Simulation summary

At the r²SCAN level, the (11-20) surface of Si5CGe4 (R3m) (7.5 Å film) shows an electron work function of 4.97 eV.
According to GGA-PBE, the MnP-type platinum monosilicide (0 1 0) surface (3.6 Å film) has an electron work function of 5.03 eV. Experimentally, PtSi (Pnma) has a work function of 4.97 eV.
According to GGA-PBE, a film, in (100) orientation, of MoPt (about 9 Å thick ({0001} on the underlying hexagonal axes), with Ni for the outermost Mo) has an electron work function of 4.84 eV.
According to RPBE, the (100) surface of MnP-type NiSi (Pnma) (10.2 Å film) has an electron work function of 4.61 eV. In the lab, NiSi (Pnma) shows a work function of 4.7 eV.
At the GGA-PBE level, the (001) surface of EuS (Fm-3m) (11.4 Å film) (remark: doubtful) shows an electron work function of 2.92 eV. Experimentally, EuS (cubic, Fm-3m) has a work function of 3.3 eV.
At the GGA-PBEsol level, the hcp aluminium (10$\bar{1}$0) surface (P6$_3$/mmc) (9.8 Å film) shows an electron work function of 4.17 eV. Experimentally, Al (fcc, Fm-3m) has a work function of 4.08 eV.
At the GGA-PBEsol level, the PdNiGe$_2$ (0 1 0) surface (Pmc2$_1$) (12.0 Å film) shows an electron work function of 4.35 eV.
According to GGA-PBE, the InGa$_2$Bi$_3$ (1 0 0) surface (I$\bar{4}$m2) (7.0 Å film) has an electron work function of 4.15 eV.
According to GGA-PBE, the WTiN$_2$ (10$\bar{1}$0) surface (P$\bar{3}$m1) (9.8 Å film) has an electron work function of 3.89 eV.
According to AM05, the (001) surface of CaBi2 (Cmcm) (4.5 Å film) has an electron work function of 3.47 eV.
According to GGA-PBEsol, the (010) surface of AgInSn (Cm) (8.5 Å film) has an electron work function of 3.92 eV.
At the GGA-PBEsol level, a (0001) film of Sb (about 15 Å thick) shows an electron work function of 4.23 eV.
At the PBE+SOC level, a film, in (100) orientation, of W$_3$Mo$_2$ (about 13 Å thick ({211} on the underlying cubic axes), with Ta for the outermost W) shows an electron work function of 3.81 eV.
At the r²SCAN level, a sheet of Sn2GeTe6 shows an electron work function of 5.28 eV.
At the GGA-PBE level, the (11-20) surface of Ge5Si2C (P3m1) (5.6 Å film) shows an electron work function of 4.59 eV.
At the GGA-PBE level, the tantalum monoboride (0 0 1) surface (Cmcm) (4.7 Å film) shows an electron work function of 3.87 eV. Experimentally, TaB (Cmcm) has a work function of 2.9 eV.